Computed values

RbCuO (space group I4/mmm); Kwant, on bands from HSE06 with spin-orbit coupling; tunnelling resistance at zero bias 3.83 log₁₀ of Ω cm²; tunnelling current at a reverse bias of 0.3 V -1.1 log₁₀ of A/cm²